Simulation summary

Within PBEsol+SOC, ZnRhTe (#216) is found to have an electronic DOS in a window of about ±0.2 eV centered on the Fermi energy of 0.461 states/eV per atom.
Zr₂Fe₂In (#127) was studied in r²SCAN, where its electronic DOS in a window of about ±0.2 eV centered on the Fermi energy equals 0.652 states/eV per atom, its spin polarization around the Fermi energy equals -0.97 % and its maximum site-projected spin moment equals 2.323 μB.
Within PBEsol, TaIrCo₆ (#123) is found to have an electronic DOS in a window of about ±0.2 eV centered on the Fermi energy of 1.403 states/eV per atom, a spin polarization around the Fermi energy of 12.26 %, a maximum site-projected spin moment of 0.986 μB and an orbital moment m_orb of the most strongly magnetic element of 0.044 μB.
Within vdW-DF-C09, CaAg₂Si₂ (#139) (-1.2% biaxial strain parallel to (100)) is found to have an electronic DOS in a window of about ±0.2 eV centered on the Fermi energy of 0.272 states/eV per atom, an elastic strain energy of 2.966 meV/atom and a mean in-plane stress σ∥ (positive = tensile) of -2.194 GPa.
Within r²SCAN, Zr₅Pt₄Au (#123) is found to have an electronic DOS in a window of about ±0.2 eV centered on the Fermi energy of 0.922 states/eV per atom.
CaAuMg3 (I4mm) was studied in PBEsol, where its electronic DOS in a window of about ±0.2 eV centered on the Fermi energy equals 0.573 states/eV per atom.
GdAu₂Mg (#225) (in the GdAu₂Li lattice) was studied in LDA+U, where its electronic DOS in a window of about ±0.2 eV centered on the Fermi energy equals 0.584 states/eV per atom, its avg. Fermi velocity vF equals 6.755 10⁵ m/s, its spin polarization around the Fermi energy equals 3.27 % and its maximum site-projected spin moment equals 6.936 μB.
Within r²SCAN+SOC, Li₃In (#139) is found to have an electronic DOS in a window of about ±0.2 eV centered on the Fermi energy of 0.376 states/eV per atom and an avg. Fermi velocity vF of 8.897 10⁵ m/s.
Within vdW-DF-cx, Ag₂CuSiSe₄ (#121) is found to have an electronic DOS in a window of about ±0.2 eV centered on the Fermi energy of 0.609 states/eV per atom.
Within r²SCAN+rVV10, Sr2RhAl (R3m) is found to have an electronic DOS in a window of about ±0.2 eV centered on the Fermi energy of 0.679 states/eV per atom and an avg. Fermi velocity vF of 4.543 10⁵ m/s.
La₂Pd₃Au₄ (#69) (-3% (100) biaxial strain, out-of-plane dimension fixed) was studied in SOGGA, where its electronic DOS in a window of about ±0.2 eV centered on the Fermi energy equals 0.392 states/eV per atom.
TaNbIr (#69) was studied in PBEsol, where its electronic DOS in a window of about ±0.2 eV centered on the Fermi energy equals 0.828 states/eV per atom, its Voigt–Reuss–Hill shear modulus equals 81.55 GPa, its polycrystalline Young's modulus (Hill) equals 220.4 GPa, its Voigt-Reuss-Hill Poisson ratio ν_VRH equals 0.351, its polycrystalline P-wave velocity equals 4.854 km/s and its transverse sound velocity vt of the polycrystalline aggregate equals 2.325 km/s.
Zr2Si (I4/mcm) (-2.4% uniaxial strain along [110]) was studied in v2-sregTM, where its electronic DOS in a window of about ±0.2 eV centered on the Fermi energy equals 0.553 states/eV per atom.
Within r²SCAN, CoNi₂Ga (#123) (-2% biaxial strain parallel to (001)) is found to have an electronic DOS in a window of about ±0.2 eV centered on the Fermi energy of 0.556 states/eV per atom, an avg. Fermi velocity vF of 2.982 10⁵ m/s, a spin polarization around the Fermi energy of -59.45 %, a maximum site-projected spin moment of 1.762 μB, an elastic strain energy of 5.885 meV/atom and a mean in-plane stress σ∥ (positive = tensile) of -4.542 GPa.
VZnCd2In3 (C2/m) was studied in HSE12, where its electronic DOS in a window of about ±0.2 eV centered on the Fermi energy equals 0.266 states/eV per atom.
Nb₄Mo (#87) was studied in MS2, where its electronic DOS in a window of about ±0.2 eV centered on the Fermi energy equals 1.157 states/eV per atom.
TaPtS₂Se₂ (#10) (pressure: 4 GPa) was studied in r²SCAN+D3(BJ), where its electronic DOS in a window of about ±0.2 eV centered on the Fermi energy equals 0.535 states/eV per atom.
Within PBEsol, W₃Au (#223) (+0.8% strain applied along the [111] axis) (remark: doubtful) is found to have an electronic DOS in a window of about ±0.2 eV centered on the Fermi energy of 0.625 states/eV per atom.
Cr₂NbWN₄ (#156) (-0.8% biaxial strain parallel to (0001)) was studied in AM05, where its electronic DOS in a window of about ±0.2 eV centered on the Fermi energy equals 0.416 states/eV per atom.
MgCo₆GaC₂ (#225) was studied in BEEF-vdW, where its electronic DOS in a window of about ±0.2 eV centered on the Fermi energy equals 0.644 states/eV per atom, its spin polarization around the Fermi energy equals -42.40 % and its maximum site-projected spin moment equals 0.214 μB.
Co2Se3 (R-3) was studied in MS-PBEl, where its electronic DOS in a window of about ±0.2 eV centered on the Fermi energy equals 0.272 states/eV per atom, its spin polarization around the Fermi energy equals 26.24 % and its maximum site-projected spin moment equals 1.638 μB.
MgScAl₆ (#123) (-0.5% biaxial strain parallel to (001)) was studied in HSE06, where its electronic DOS in a window of about ±0.2 eV centered on the Fermi energy equals 0.281 states/eV per atom.
1T-TaSe2 (P-3m1) was studied in HSE03, where its electronic DOS in a window of about ±0.2 eV centered on the Fermi energy equals 0.454 states/eV per atom and its avg. Fermi velocity vF equals 5.969 10⁵ m/s.
Pd₂AgCu₂In (#187) (pressure: 4 GPa) was studied in r²SCAN, where its electronic DOS in a window of about ±0.2 eV centered on the Fermi energy equals 0.337 states/eV per atom.